Calculated properties

CdSnAs$_2$ (#55) by GGA-PBEsol => volume 28.6 Å³/atom